DFT results

4-monolayer MoSe2 film in the AbA/BcB/CaC/AbA configuration, stacking read from the bottom up, capitals denote anions, perpendicular displacement field D/ε0, positive from bottom to top, ions clamped | r2SCAN+rVV10 (remark: not checked against measurements) | calculated Eg at 2 V/nm 0.727 eV